DFT results

Nb₂Ni (P6₃/mmc, hexagonal) by SCAN+rVV10 => density of states within about 0.2 eV of the Fermi energy 1.215 states/eV per atom
Cs4BiAsSb4 (Fmm2) by r²SCAN => lowest ω_opt(Γ) (< 0 if imaginary) 13.13 cm⁻¹
CsSnGaF₆ (P1, triclinic), -2.4% uniaxial strain along [001] by LDA => atomic volume 17 Å3/atom
MgGa₂Ge₂ (I4/mmm, tetragonal) by r²SCAN => density of states within about 0.2 eV of the Fermi energy 0.318 states/eV per atom
TaCr₂Mn (F4̄3m, cubic) by BEEF-vdW => atomic volume 13 Å3/atom
Ni₅PdCu₂ (I4/mmm, tetragonal) by EAM (force field) => lowest ω_opt(Γ) (< 0 if imaginary) 102.7 cm⁻¹
RePt₈ (I4/mmm, tetragonal) by BEEF-vdW (remark: without LO-TO splitting) => highest-frequency Γ mode without LO–TO splitting 163 cm⁻¹
PtRh₅ (P6̄2m, hexagonal) by MS2 => density of states within about 0.2 eV of the Fermi energy 1.809 states/eV per atom
Mg₃HfTi₂Ir₃Ga₃ (Imm2, orthorhombic) by GGA-PBEsol (remark: doubtful) => orientationally averaged electronic relative permittivity ε_r,∞ 20.71, polarization-averaged long-wavelength refractive index 4.550
Sc₃AuGa₂AlGe₂ (Amm2, orthorhombic) by PET-OMAD-S (machine-learned potential) => polycrystalline shear modulus in the Voigt-Reuss-Hill approximation 19.07 GPa, E_VRH 53.54 GPa, polycrystalline Poisson's ratio ν (Hill average) 0.404, longitudinal wave speed c_L in a polycrystal 4.194 km s⁻¹, polycrystalline transverse sound velocity 1.683 km s⁻¹, θ_D from the mean sound velocity 218.0 K
Cs2HgGeSe4 (I-42m) by GGA-PBEsol => static relative permittivity 10
double perovskite Ba₂ScNbO₆ by GGA-PBEsol => enthalpy of formation -3.2 eV per atom
SrLa₂O₂F₄ (I4/mmm, tetragonal) by HSE => calculated direct gap E_g,dir 4.563 eV
HfTiNbPd (P4mm, tetragonal) by PBEsol+DMFT => largest lasting magnetic moment of any d shell in the paramagnetic regime 0.159 Bohr magnetons, maximum equal-time d-shell moment 1.768 Bohr magnetons, quasiparticle mass enhancement 1.131
K₄SnPbSe₂Te₂ (Pm, monoclinic) by HSE => calculated band gap 1.4 eV
AgP2 (P21/c), +2% biaxial strain in the (100) plane by MS2 => calculated band gap 1.0 eV
Ru₂CuAl₃ (Pm, monoclinic), on the lattice of Ag2CuAl3 by r²SCAN => nearest-neighbor distance averaged over all atoms 2.612 angstrom, mean Ru-site bond distance (CN = 12) 2.782 angstrom
Ir₂Al₃ (I4/mmm, tetragonal) by BEEF-vdW => ρλ along the c-axis 49.65 10⁻¹⁶ Ω m²
1T-TaTe2 (P-3m1) by sX-LDA => density of states within about 0.2 eV of the Fermi energy 0.501 states/eV per atom, average v_F 5.955 10⁵ m/s
Mo₄Cu₃Pt (Fmm2, orthorhombic) by rev-vdW-DF2 (remark: doubtful: it includes the strain energy of another functional's geometry) => enthalpy of formation 0.1 eV per atom
TiAgAl (P6₃/mmc, hexagonal), on the lattice of TiPdAl by HISS => density of states within about 0.2 eV of the Fermi energy 0.603 states/eV per atom
Ga3AlPBi3 (Pmm2), on the lattice of Ga3AlPSb3 by GGA-PBEsol => density of states within about 0.2 eV of the Fermi energy 0.064 states/eV per atom
BeCu₂SiS₄ (I4̄2m, tetragonal), +3% biaxial strain in the (100) plane by r²SCAN => static relative permittivity 9
Sc2HfCu (P4/mmm), -0.5% uniaxial strain along [001] by HSE (remark: without LO-TO splitting) => highest-frequency Γ mode without LO–TO splitting 182 cm⁻¹
LaPt4Zn (P-6m2) by SG4 (remark: without LO-TO splitting) => highest-frequency Γ mode without LO–TO splitting 236 cm⁻¹
TiRu2 (P-6m2), on the lattice of MoRu2 by WC => density of states within about 0.2 eV of the Fermi energy 1.111 states/eV per atom
Fe₆Al₃VSi₂ (Cmmm, orthorhombic) by r²SCAN => crystallographic density D_x 6.605 g/cm3, nearest-neighbor distance averaged over all atoms 2.392 angstrom, cell parameter a 3.944 angstrom, unit-cell parameter b 11.83 angstrom, unit-cell edge length c 5.638 angstrom, mean interatomic distance between silicon and its 8 nearest neighbouring atoms 2.379 angstrom
NaMg₄PAs₂ (P4/mmm, tetragonal) by optPBE-vdW => average electron effective mass 0.39 m0
PtS (R3m) by HSE => density of states within about 0.2 eV of the Fermi energy 0.267 states/eV per atom
PbGe₂SSe₂ (P3̄m1, trigonal) by optB88-vdW => enthalpy of formation -0.5 eV per atom
ordered Rb₀.₅Na₀.₅CaAs₀.₅Sb₀.₅ (P4mm, tetragonal) by QSGW => calculated direct gap E_g,dir 2.216 eV
RbIn₂BiI₆ (R3, rhombohedral) by HSE => calculated band gap 2.5 eV